Calculated properties

MgHf2Ta2N6H2 (R-3m) was studied in r2SCAN, where its modulus of rigidity equals 88.3 GPa and its E equals 210 GPa.
Al10 Mg1 O16 (R3m, no. 160) was studied in r2SCAN, where its modulus of rigidity equals 113 GPa and its E equals 287 GPa.
Within r2SCAN, niobium(III) oxide (C2/c, no. 15) is found to have a modulus of rigidity of 79 GPa and an E of 213 GPa.
Ce1 Os2 (P6$_{3}$/mmc, no. 194) was studied in r2SCAN, where its modulus of rigidity equals 22 GPa and its E equals 65 GPa.
B8 Ti3 W4 (P4$_{2}$mc, no. 105) was studied in r2SCAN, where its modulus of rigidity equals 237 GPa and its E equals 565 GPa.
Ag1 F6 Ti1 (P$\bar{1}$, no. 2) was studied in r2SCAN, where its modulus of rigidity equals 14 GPa and its E equals 35 GPa.
Within r2SCAN+U, cobalt(II) oxide (P4$_{2}$/mmc, no. 131) is found to have a modulus of rigidity of 17 GPa and an E of 49 GPa. Measurements on CoO (Fm-3m) find a Young's modulus of 191 GPa (polycrystal, 298 K). Measurements on CoO (cubic, Fm-3m) find a shear modulus of 70 GPa (polycrystal, 293 K).
Within r2SCAN, Al2 Co2 Ge2 Mn2 Sr1 (I4mm, no. 107) is found to have a modulus of rigidity of 60 GPa and an E of 142 GPa.
Pd2SnS12 (P1) was studied in r2SCAN+rVV10, where its modulus of rigidity equals 13 GPa and its E equals 34 GPa.
Mn2V3O8 (P63) was studied in r2SCAN+U, where its modulus of rigidity equals 48 GPa and its E equals 129 GPa.
Au2 Pd1 V2 (C2/m, no. 12) was studied in r2SCAN, where its modulus of rigidity equals 67 GPa and its E equals 174 GPa.
Mg1 O25 Ti14 (P1, no. 1) was studied in r2SCAN+U, where its modulus of rigidity equals 70 GPa and its E equals 186 GPa.
Within r2SCAN, Cs2 H6 K1 Mn1 (I4/mmm, no. 139) is found to have a modulus of rigidity of 13 GPa and an E of 32 GPa.
Within r2SCAN+U, copper germanate (Pnma, no. 62) is found to have a modulus of rigidity of 50 GPa and an E of 129 GPa.
Cu3O2(BO3) (P21/c) was studied in r2SCAN+U, where its modulus of rigidity equals 46 GPa and its E equals 115 GPa.
2H-niobium ditelluride (P6$_{3}$/mmc, no. 194) was studied in r2SCAN+rVV10, where its modulus of rigidity equals 22 GPa and its E equals 53 GPa.
Within r2SCAN, Be3 Mn1 (P4/mmm, no. 123) is found to have a modulus of rigidity of 120 GPa and an E of 272 GPa.
Fe4 Ti1 Zr1 (F$\bar{4}$3m, no. 216) was studied in r2SCAN, where its modulus of rigidity equals 86 GPa and its E equals 214 GPa.
Within r2SCAN, B1 C8 N1 (Cc, no. 9) is found to have a modulus of rigidity of 107 GPa and an E of 256 GPa.
cobalt(II) sulfide (P4$_{2}$/mnm, no. 136) was studied in r2SCAN, where its modulus of rigidity equals 26 GPa and its E equals 67 GPa.
magnesium manganese silicate (Pnma, no. 62) was studied in r2SCAN+U+rVV10, where its modulus of rigidity equals 64 GPa and its E equals 165 GPa.
Within r2SCAN, MnFe2N3 (Imm2) is found to have a modulus of rigidity of 53 GPa and an E of 142 GPa.
Within PBEsol, Pt5 Sc1 V4 (P4/m, no. 83) is found to have a modulus of rigidity of 120 GPa and an E of 308 GPa.
Within r2SCAN, Gd3Ga5O12 (Ia-3d) is found to have a modulus of rigidity of 87 GPa and an E of 223 GPa. Experiment gives it a shear modulus of 88.41 GPa (garnet, single crystal, 293 K, Hill average of single-crystal constants, adiabatic, ultrasonic pulse) and a Young's modulus of 225 GPa (garnet, single crystal, average from measured elastic constants, Brillouin scattering).